Simulation summary

r2SCAN+U gives SrCeI4 (space group C2/c) a largest spin magnetic moment in an atom-centered sphere of 1.39 Bohr magnetons.
DFT-r2SCAN gives Ba$_{3}$Fe$_{2}$Sn$_{7}$ (space group Cmmm, No. 65) a largest spin magnetic moment in an atom-centered sphere of 2.89 Bohr magnetons.
DFT-r2SCAN predicts that Li3AmSb2 (space group P-3m1) has a largest spin magnetic moment in an atom-centered sphere of 6.40 Bohr magnetons.
r2SCAN+U predicts that Ag2ZnFeF7 (space group Imma) has a largest spin magnetic moment in an atom-centered sphere of 4.06 Bohr magnetons, a mean spin splitting ⟨ΔE$_{s}$⟩ of the filled bands (topmost 1 eV) of 0.004 eV, an avg. spin splitting (CBM to CBM + 1 eV) of 0.005 eV and an energy of the lowest competing magnetic order relative to the lowest altermagnetic order of 0.5 meV per magnetic atom.